Calculated properties

## adsorbate-free Cu(111) against model SiOCH (methylated a-SiO2, 2.8 Si-bound CH3 and 1.4 OH per square nanometre), initial uptake of pentakis(dimethylamido)tantalum after the inhibitor bis(dimethylamino)dimethylsilane (100 Pa; a layer with a one-molecule gap in each cell wherever it stays, which leaves SiOCH with none), precursor at 10 Pa
transition-state theory on r2SCAN+rVV10 (no better than guessing on published processes) results
remark: this method missed its lab check on sticking probabilities; first steps on ideal surfaces, not a film's selectivity; one patch of a glass that a learned potential made; the slab may have a lower form; this approach missed its lab check on selectivity; uptake on Cu(111) may be too high
orders of magnitude by which uptake on Cu(111) is faster than on SiOCH at 150 °C: 0.0
orders of magnitude by which uptake on Cu(111) is faster than on SiOCH at 250 °C: 0.0
orders of magnitude by which uptake on Cu(111) is faster than on SiOCH at 350 °C: -0.2